First-principles data

Task: estimate the r²SCAN+rVV10 result for RbUSe2F [P2_1/m, #11].
Answer: largest local spin moment inside an integration sphere 1.61 Bohr magnetons

Task: estimate the DFT-r2SCAN result for VPd12Al3 [P4/mmm, #123].
Answer: largest local spin moment inside an integration sphere 1.46 Bohr magnetons

Q: What does DFT-r2SCAN give for Mn2Fe [I4/mmm, #139]?
A: The largest local spin moment inside an integration sphere is 3.62 Bohr magnetons.

Task: estimate the DFT-r2SCAN result for ScTaNbO6 [P4_2nm, #102].
Answer: largest local spin moment inside an integration sphere 0.43 Bohr magnetons and energy of the most stable non-altermagnetic spin configuration with respect to the most stable altermagnetic one -6.5 meV per magnetic atom

Task: estimate the r²SCAN+U result for FrNiGaF6 [Imma, #74].
Answer: largest local spin moment inside an integration sphere 1.75 Bohr magnetons, mean spin-splitting energy over the uppermost 1 eV of the occupied bands 0.010 eV, avg. spin splitting (CBM to CBM + 1 eV) 0.031 eV and energy of the most stable non-altermagnetic spin configuration with respect to the most stable altermagnetic one 0.3 meV per magnetic atom

Task: estimate the DFT-r2SCAN result for Ti2FePdCu2Al2 [P-4m2, #115].
Answer: largest local spin moment inside an integration sphere 1.93 Bohr magnetons

Task: estimate the DFT-r2SCAN result for Sc2MnFe2 [Pmmn, #59].
Answer: largest local spin moment inside an integration sphere 3.31 Bohr magnetons

Q: What does r²SCAN+rVV10 give for RhV2Te6 [C2/m]?
A: The largest local spin moment inside an integration sphere is 1.56 Bohr magnetons.